Task: estimate the r2SCAN+U result for V₂OF₅ [P1].
Answer: energy above hull 6 meV/atom and density 3.54 g/cm³